formula	space group	case	functional	remark	result	measured
ZnGeO3	C2/m	-	DFT-PBEsol	-	average volume per atom 11.2 Å³ per atom	-
Pt2HfS6	-	sheet	PBE0@PBE	-	calculated energy gap 3.09 eV	-
InNi2Sc2(1 0 0)	P4/mbm	7.1 Å film	DFT-r2SCAN	doubtful: it includes the strain energy of another functional's geometry	surface energy σ 1.61 J m-2	-
ordered InTe0.5Se0.5	R3m	sheet, 3 layers	PBE+D4	-	conduction-band effective mass 0.13 m₀	-
beta-NbNO(0 1 0)	-	7.5 Å film	DFT-PBEsol	-	EA 2.27 eV	-
CdHgSTe	P3m1	(11-20) surface, 8.7 Å film	DFT-PBEsol	-	EA 4.44 eV	-
ordered HfS0.5Se0.5Te	Cm	sheet, 4 layers	rev-vdW-DF2	doubtful	work function φ 4.95 eV	-
wurtzite ZnTe	P63mc	(11-20) surface, 6.5 Å film	HSE06@PBE	-	ionization potential (IP) 5.99 eV	ZnTe (F-43m): ionisation energy 5.79 eV